First-principles data

hydroxylated wurtzite ZnO(0001), with 5.6 bridging OH per nm², surface Zn atom (bonded to H and 3 O; 1.1 Å below the adsorbate-free surface's top heavy atom) beside reacted SiH3(NiPr2) (split into C6H16NSi (on O) and H (on Zn)), coverage 0.92 per nm²; r2SCAN ΔSCF on r2SCAN+rVV10 geometries (remark: its lab check passed, but had no case like this; the slab has an unscreened polarization field; the slab's own field lowers the top's lines by roughly 0.2 eV against the substrate's; its calibration, in a metal, may not carry over; other products may be lower); Zn 2p3/2 core-level binding energy (CLBE, from the surface's pre-adsorption vacuum level, aligned to one measured peak): 1024.06 eV